Simulation summary

Calculations on the gas-phase ligand-exchange reaction MoO₂Br₂ + In(CH₃)₃ → MoO₂(CH₃)Br + In(CH₃)₂Br with ωB97M-V//ωB97X-D3(BJ) (remark: not checked against measurements; DFT didn't confirm the whole path; part of the path wasn't followed, so the barrier may be higher) yield a H(TS) − ΣH(isolated reactants) at 298 K for the singlet path of -12.3 kJ/mol. With ωB97M-V//ωB97X-D3(BJ), we obtain for the gas-phase formation of Ta(NH₂)₂Br₃ and HBr from Ta(NH₂)Br₄ and NH₃ by protonolysis (remark: this method missed its lab check on activation energies) a relative enthalpy ΔH of the singlet TS in step 2 of 2 at 298 K (separated reactants as zero) of 28.4 kJ/mol. With ωB97M-V//ωB97X-D3(BJ) (ωB97X-V for some structures), we obtain for vapor-phase SiCl₂ insertion into a bond of RuCl₂(CO)₃ producing Ru(SiCl₃)Cl(CO)₃ (remark: this method missed its lab check on activation energies) a relative enthalpy ΔH of the singlet TS in step 2 of 2 at 298 K (separated reactants as zero) of -213.8 kJ/mol. Calculations on the gas-phase protolysis Ir(hfac)(CO)2 + N2H4 → Ir(NH2NH)(CO)2 + Hhfac (Hhfac: hexafluoroacetylacetone (enol), hfac: hexafluoroacetylacetonate) with PBE0-D3(BJ)//ωB97X-D3(BJ) (remark: the same calculation in ωB97M-V missed its lab check on activation energies) yield a relative enthalpy ΔH of the singlet TS in step 2 of 2 at 298 K (separated reactants as zero) of 13.5 kJ/mol.